Simulation summary

| Crystal | Space group | Theory | Result |
|---|---|---|---|
| DyMgIn | P-62m | r2SCAN | density of states at the Fermi energy 0.13 per eV per atom |
| TiCoCuGa | F-43m | r2SCAN | Ga 4s electron count per atom (filled states) 1.2; EF-referenced center of mass of the occupied Ga 4s partial DOS -7.73 eV; Ga 4p electron count per atom (filled states) 2.9; EF-referenced center of mass of the occupied Ga 4p partial DOS -3.67 eV |